DFT results

Formula	Functional	Remark	Result	observed
4H-SiC/Zr0.7P0.3O2.15 interface	r2SCAN with hybrid band edges	a learned potential made the glass; this method failed a lab check: barrier for electrons	CBO (Zr0.7P0.3O2.15 relative to 4H-SiC) 1.13 eV	-
NiTe2/1L-MoTe2 junction	r2SCAN+rVV10 with HSE06 band edges	this method failed a lab check: a barrier's change between two contacts, against spectra	n-SBH 0.725 eV; p-SBH 0.650 eV	-
Pd3S(001) [Cmcm] on top of Ge2Sb2Te5(0001) [P-3m1]	r2SCAN+rVV10 with HSE06 band edges	this method failed a lab check: a barrier's change between two metals on one substrate	n-SBH 0.237 eV; p-SBH 0.0963 eV	-
Rh(100) [Fm-3m] on top of NaYS2(10-14) [R-3m], coincidence cell 3	r2SCAN+rVV10 with HSE06 band edges	this method failed a lab check: a barrier's change between two metals on one substrate	n-SBH 0.601 eV; p-SBH 2.58 eV	-
PtSi contact to InGaP2(001)	r2SCAN with HSE06 band edges	this method failed a lab check: a barrier's change between two contacts on one III–V crystal; this method failed a lab check: a barrier's change between two nitrides or other such compounds on Si or Ge	n-SBH 0.990 eV; p-SBH 0.743 eV	-
corundum-structured Al2O3(11−20)–Au(001) interface	r2SCAN+rVV10 with HSE06 band edges	-	n-SBH 3.78 eV	Au on Al2O3 (amorphous): Schottky barrier for electrons = 4.1 eV (ALD film on (100) Si, not crystallized, internal photoemission)
P63/mmc Cd(0001) on Fm-3m ThO2(111)	r2SCAN+rVV10 with HSE06 band edges	this method failed a lab check: a barrier's change between two metals on one substrate	n-SBH 2.38 eV; p-SBH 3.65 eV	-
Im-3m Mo(110) on I-42d AgAlTe2(101), fit 2	r2SCAN+rVV10 with HSE06 band edges	this method failed a lab check: a barrier's change between two metals on one substrate	n-SBH 1.33 eV; p-SBH 0.628 eV	-